Simulation summary

At the r2SCAN on r2SCAN+rVV10 geometries level, a surface Si atom (bonded to 3 Ge, and to Zr of the adsorbate; level with the adsorbate-free surface's top heavy atom) beside the adsorbed product of the step Si-H* + ZrCl4 → Si-ZrCl3* + HCl on Si0.5Ge0.5(100)-(2×1):H with one H per dimer atom (0.82 nm⁻² coverage) (remark: one random arrangement of the alloy; the product may have lower forms) shows a Bader effective charge of silicon in the ground state of -0.08 e and a q_Bader(Si) with the core hole (hole charge included) of -0.81 e.
According to DFT-r2SCAN, decohesion at a (10-10) layer of silicon atoms substituting for tantalum in tantalum mononitride (TaN) (P-6m2) (WC-type structure, 2.95 Si per nm² or 1 per 4 primitive cells of the plane, neutral cell, cut between atomic planes 1.70 Å apart, with N outermost on one side and Ta on the other, with Si in the crystal before cleaving) (remark: r2SCAN probably overstates the clean faces' magnetism) has a Si Bader charge of 1.00 e, a shortest silicon-nitrogen distance of 2.291 Å and an out-of-plane expansion at the sheet of -0.05 Å.
According to r2SCAN on r2SCAN+rVV10 geometries, a Si atom (bonded to 2 F, and to O of the surface) of intact adsorbed SiF2 on clean (0001)-oriented α-Al2O3 surface (0.73 nm⁻² coverage) (remark: partly dissociated, with a bond stretched by over 18%; at best metastable, as a reacted form is lower) has a Bader effective charge of silicon in the ground state of 1.72 e, a q_Bader(Si) with the core hole (hole charge included) of 2.03 e and a gain in QTAIM electron population of the adsorbate due to the core hole (exaggerates the charge transfer) of 0.44.
At the DFT-r2SCAN level, the Mg-Si pair (MgSi–SiN) in beta-silicon nitride (P63/m) (charge +3, on the N site with 3 Si at 1.73 to 1.74 Å, atom: Si with 3 N at 1.71 to 1.76 Å, 1.7 Å from the defect) (remark: the vacancy's electrons may be shared out unevenly) shows a ground-state partial charge on silicon from Bader analysis of 2.27 e and a shift in the QTAIM atomic charge of Si from its value in the defect-free crystal of -0.81 e.